DFT results

compound; space group; case; functional; remark; lattice thermal conductivity at 300 K (free paths limited by boundaries to 20 nm) [W/(m K)]; lattice thermal conductivity at 300 K (free paths limited by boundaries to 100 nm) [W/(m K)]; lattice thermal conductivity at 300 K (free paths limited by boundaries to 1000 nm) [W/(m K)]
4H-SiC; P6_3mc; interstitial phosphorus, 4H polytype, charge +1, no free-carrier scattering, 1e20 defects/cm³, averaged over directions; HSE06 (partly with r2SCAN force constants) + T-matrix and Boltzmann transport; "the same calculation in r2SCAN missed its lab check on dopants that give free carriers; the defect's scattering is probably a little low; from a small supercell, whose images affect the defect strongly"; 22.6; 43.5; 72.5